With DFT (r2SCAN), we obtain for substitutional N at the O site in low-density amorphous InGaZnO₄ (ρ = 5.53 g/cm³) (fourfold-coordinated O site, originally 1.82 Å from Zn, 1.90 Å from Ga, 2.21 and 2.49 Å from two In) (remark: a learned potential made the glass; not checked against measurements, and a related check on crystals missed; a single hole may be bound too weakly; one site in one model; the holes would rather be in the valence band) a donor ionization energy (+1/0) of 1.57 eV and an ε(+1/0) − E_v of -0.32 eV.